Simulation summary

When Sn2OIF [Cccm] (temperature: 400) is calculated with PET-MAD, by classical dynamics, the mean linear thermal expansion coefficient from 300 to 400 K by molecular dynamics with a universal interatomic potential is 41.1 10⁻⁶/K.